DFT results

amorphous InGaZnO4, hydroxyl's H at interstitial H (charge -1; with two electrons trapped on metals) / HSE06 on r²SCAN geometries (remark: such values missed their lab check, which had only other elements; a learned potential made the glass; some sites may ionize in a larger cell; some sites aren't minima in HSE06; most sites include a lasting rearrangement of the glass; most sites are probably less stable than at charge +1) / magnitude of the ²H NQCC C_Q, 14-site average for O–H groups bound through O to 1 In and 2 Zn: 0.259 MHz